Computed values

| formula | space group | system | theory | remark | result |
|---|---|---|---|---|---|
| CCHCHCHCHC + O → CCHCHCCHC + OH reaction with all species adsorbed on Rh(111) | - | - | rev-vdW-DF2 | not checked against measurements | energy change of the surface reaction, each species adsorbed on its own 0.44 eV |
| H-covered Ge(110) | - | reaction SiCl2(g) + H* → SiHCl2* (insertion in a surface bond) at a surface Ge atom, 1.36 nm² cell | RPBE//r2SCAN+rVV10 | not checked against measurements | surface reaction barrier from the adsorbed reactant, E_act 0.75 eV; TS energy vs. separated reactants 0.69 eV; activation energy of the reverse reaction 1.87 eV |
| bare Si(001)-(2×1) surface, biaxial strain −3.0% | - | reaction P (adatom) + Si (top layer) → P (top layer) + Si (adatom) (an adatom's exchange into the top layer), A = 2.22 nm² per surface cell | RPBE//r2SCAN+rVV10 | not checked against measurements | E_act 0.96 eV; activation energy of the reverse reaction 0.68 eV |
| In2O3 in the amorphous state | - | In atom (neighbours O at 2.06, 2.11, 2.15, 2.21, 2.21 and 2.57 Å; nearest metal In at 3.20 Å; 2.77 Å from the defect) at interstitial H (charge +1; as a hydroxyl; nearest metals In at 2.6 Å, In at 2.6 Å, In at 2.8 Å, In at 2.8 Å and In at 3.5 Å) | r2SCAN | not checked against measurements; a learned potential made the glass; without the cell's charged background, about 0.2 eV higher per unit of positive charge; with the core hole its sign may differ | initial-state contribution to the In 1s binding energy shift from the average over In atoms in the defect-free film 0.05 eV; initial-state In 1s core-level binding energy shift relative to the same atom in the defect-free structure 0.33 eV |
| polar orthorhombic HfO2 (space group Pca2₁) | - | 0% biaxially strained (111) film, homogeneous polarization reversal along the T-phase path | r2SCAN+rVV10 | not checked against measurements | polarisation switching barrier 86.2 meV per formula unit; spontaneous polarisation along c, taken as half the switched charge 53.9 μC/cm2; out-of-plane spontaneous polarization 31.5 μC/cm2 |
| loss of neutral NH2 on electron ionization of gas-phase Co(NH2) to leave Co⁺ and 2 free electrons | - | - | CCSD(T)//ωB97X-D3(BJ) | not checked against measurements | thermodynamic threshold energy at 0 K 10.36 eV |
| Rh3Nb | Pm-3m | at the r2SCAN equilibrium geometry | r2SCAN + spin-orbit coupling | - | average carrier speed at the Fermi level 6.35 ×10⁵ m/s |
| bare W(110) | - | reaction [C2H3O2]* + HfCpCl3 → Cl* + [C2H3O2]Hf(C5H5)Cl2* (HfCpCl3 = trichloro(cyclopentadienyl)hafnium) at a full inhibitor layer of acetic acid (bound by AcOH → C2H3O2* + ½ H2; 7.4 per nm²), less one molecule per cell,, 1.48 nm² cell | optB88-vdW//r2SCAN+rVV10 | not checked against measurements; an unconfirmed saddle | apparent activation energy relative to the separated reactants 1.80 eV; ETS − EIS, with the adsorbed state as initial state (IS) 2.33 eV |
| ZnO (hexagonal, P63mc) with 2.78% I occupancy on the O site (1.2×10²¹ cm⁻³) | - | periodically repeated neutral dopants, lattice constants fixed at the undoped r2SCAN values, no SOC | TASK on r2SCAN geometries | the same calculation in HSE06 missed its lab check | theoretical ΔEg on doping (host-like band edges) -0.058 eV |
| gas-phase dissociative electron attachment e⁻ + SnMe3(CF3) → SnMe2(CF3) + CH3⁻ | - | - | B2GP-PLYP-D3(BJ)//ωB97X-D3(BJ) | not checked against measurements | thermodynamic threshold energy at 0 K 3.00 eV |
| near-interface O vacancy in Al2O3/GaN(0001) | - | GaN(0001)/a-Al2O3, Ga face, interface 1, 3.1 Å into a-Al2O3, site coordinated by 3 Al | TASK | one site in one model; shallow levels aren't counted; a lower structure may be missing | equilibrium trap charge state with the Fermi level at Ev of GaN 2 e; q(EF = E_CBM), GaN 0.00 e |
| gas-phase reaction HF + cyclo[NHSiH2NHSiH2] → NH2SiH2NHSiH2F | - | second reactant: a molecular model of a silazane ring of two Si; surface modeled: silicon nitride | transition-state theory with Eckart tunneling on ωB97M-V//ωB97X-D3(BJ) | not checked against measurements; a structure keeps a stray imaginary mode | log10 of the reaction efficiency k/k_coll at 100 °C in the high-pressure limit -8.5; log10 of the reaction efficiency k/k_coll at 200 °C in the high-pressure limit -7.6; log10 of the reaction efficiency k/k_coll at 300 °C in the high-pressure limit -6.9; log10 of the reaction efficiency k/k_coll at 400 °C in the high-pressure limit -6.5 |
| TiN (titanium nitride) | Fm-3m | He at a vacancy trap on the Ti sublattice, He at a site neighboring 6 N | PBEsol on rescaled r2SCAN geometries | not checked against measurements | ZPE-uncorrected E_bind(He_i–vacancy) with attraction taken as positive 3.94 eV; He–vacancy binding energy (relative to interstitial He, positive for attraction, with r2SCAN ZPE correction) 3.98 eV |
| (EtCp)Ir(CO)2/NH3 thermal ALD process for Ir on Ir(111) | - | doses: 10 Pa for 2 s then 100 Pa for 10 s, with 5 s purges | a mean-field microkinetic model on rev-vdW-DF2 (worse than guessing on published processes) | this model missed its lab check; the precursor already loosens a ligand as it lands; the model has no sink for the precursor's carbon, so any that stays limits growth; no sign that the precursor is stable; rests on which adsorbates are assumed to crowd each other; the precursor may go on decomposing, so the real window may end far lower; the film may be impure; near this end, growth that counts as self-limited may still rise with the dose | highest temperature of the ALD window, scanned from 50 to 400 °C 400 °C |
| Ni3Ta | Pmmn | r2SCAN-optimized geometry with lattice parameters a < c < b | r2SCAN | - | Sharvin conductance per unit area through the (111) plane 0.544 ×10¹⁵ S/m² |
| magnesium-doped HfO2 in the polar Pca2_1 phase, Mg on 3.12% of cation sites with compensating V_O on 1.56% of O sites | - | (111)-oriented film, ε = +1% (biaxial), one Hf31MgO63 special quasirandom structure, monodomain, x1 along the long cell axis, x3 along P referenced to fluorite | PBEsol | not checked against measurements | elastic constant C11 337 GPa; elastic constant C22 375 GPa; elastic constant C33 378 GPa; elastic constant C23 121 GPa; elastic constant C13 99 GPa; elastic constant C12 126 GPa |